Q: What does RS-DDH+SOC give for KTlCd2F4Cl2 [I4mm, no. 107] (at a pressure of 1 GPa)?
A: The calculated minimum vertical band gap is 6.071 eV.

Q: What does WC give for MgAgBi [P4/nmm, no. 129] (remark: without LO-TO splitting)?
A: The highest phonon wavenumber at q = 0 (without LO–TO splitting) is 199 cm-1.

Task: estimate the r2SCAN+D3(BJ)-ATM result for Ag2Sb [Fm-3m, no. 225].
Answer: average DOS within approximately ±0.2 eV of the Fermi level 0.379 states/eV per atom and average Fermi velocity 9.250 10⁵ m/s

Task: estimate the HSE result for CdHgMn2Te4 [P3m1, no. 156] (remark: not the ground state; without LO-TO splitting).
Answer: highest phonon wavenumber at q = 0 (without LO–TO splitting) 190 cm-1